Within PET-OMat-S (machine-learned potential), ordered InAs0.8Sb0.2 [I-4] (strained +2.4% in shear between [001] and [110]) is found to have a strain energy Es of 1.786 meV atom⁻¹ and a shear stress τ of 0.766 GPa.
γ-magnesium orthosilicate ((001) biaxial strain, ε = -2.4%) was studied in GGA-PBEsol, where its strain energy Es equals 13.05 meV atom⁻¹ and its mean in-plane stress σ∥ (positive = tensile) equals -9.669 GPa.
Within r²SCAN, zinc-blende HgSe [F-43m] (-1.5% uniaxial strain along [111]) is found to have a strain energy Es of 1.095 meV atom⁻¹ and a uniaxial stress σ (positive in tension) of -0.802 GPa.
P2Se [P2_1/m] ((001) biaxial strain, ε = +1.5%) was studied in r2SCAN+D3(BJ), where its strain energy Es equals 3.866 meV atom⁻¹ and its mean in-plane stress σ∥ (positive = tensile) equals 1.885 GPa.